According to rev-vdW-DF2 with spin-orbit coupling, bilayer CaCl2 with CdI2-type layers stacked antiparallel in AbC AcB order (sites lettered from the bottom, anions in capitals) (remark: not checked against measurements) has an interlayer electrostatic potential difference (top minus bottom, averaged over each layer's atoms) of -64.5 mV.